DFT results

ScRhGa2 (Cmcm)
functional: r2SCAN
nearest-neighbour bond length d(Rh–Ga): 2.53 angstrom
nearest-neighbour bond length d(Sc–Rh): 2.73 angstrom

CsLu2Cu3Se5 (Cmcm)
functional: r2SCAN
nearest-neighbour bond length d(Cu–Se): 2.36 angstrom
nearest-neighbour bond length d(Lu–Se): 2.78 angstrom
nearest-neighbour bond length d(Cs–Se): 3.49 angstrom

ordered Ba0.5Sr0.5 (P-6m2)
functional: r2SCAN
nearest-neighbour bond length d(Ba–Sr): 4.42 angstrom

Eu11Cd6Sb12 (C2/m)
functional: r²SCAN+rVV10
nearest-neighbour bond length d(Cd–Sb): 2.78 angstrom
shortest Sb–Sb distance: 2.90 angstrom
nearest-neighbour bond length d(Eu–Sb): 3.19 angstrom

C10H10Br2CdN2S2 (Fdd2)
functional: r²SCAN+rVV10
nearest-neighbour bond length d(N–H): 1.03 angstrom
nearest-neighbour bond length d(H–C): 1.08 angstrom
nearest-neighbour bond length d(N–C): 1.35 angstrom
nearest-neighbour bond length d(C–S): 1.72 angstrom
nearest-neighbour bond length d(H–Br): 2.36 angstrom
nearest-neighbour bond length d(Cd–S): 2.53 angstrom

Am2BN2I (P2_1/m)
functional: r2SCAN
nearest-neighbour bond length d(B–N): 1.34 angstrom
nearest-neighbour bond length d(Am–N): 2.42 angstrom
nearest-neighbour bond length d(Am–I): 3.39 angstrom

Ca(SH)I (P6_3mc)
functional: r²SCAN+rVV10
nearest-neighbour bond length d(H–S): 1.34 angstrom
nearest-neighbour bond length d(Ca–S): 2.80 angstrom
nearest-neighbour bond length d(H–I): 3.21 angstrom

Sr2Ag6Zn3 (R-3c)
functional: r2SCAN
nearest-neighbour bond length d(Ag–Zn): 2.65 angstrom
nearest-neighbour bond length d(Sr–Ag): 3.28 angstrom

Sr2MgAg3Sb4 (P-4m2)
functional: r²SCAN+rVV10
nearest-neighbour bond length d(Ag–Sb): 2.68 angstrom
nearest-neighbour bond length d(Mg–Sb): 2.88 angstrom
nearest-neighbour bond length d(Sr–Ag): 3.56 angstrom

zirconium oxide (Pnma)
functional: r2SCAN
nearest-neighbour bond length d(Zr–O): 2.07 angstrom

Ca2TaPt4Ga3 (P-4m2)
functional: r2SCAN
nearest-neighbour bond length d(Pt–Ga): 2.49 angstrom
nearest-neighbour bond length d(Ta–Pt): 2.60 angstrom
nearest-neighbour bond length d(Ca–Ga): 3.16 angstrom

K2IrTa3O12 (R-3m)
functional: r2SCAN
nearest-neighbour bond length d(Ir–O): 1.88 angstrom
nearest-neighbour bond length d(Ta–O): 1.96 angstrom
nearest-neighbour bond length d(K–O): 3.05 angstrom